DFT results

InSbS (C2/m, monoclinic), 2D sheet, 1L by DFT (LDA) → mean electron mass 0.22 electron masses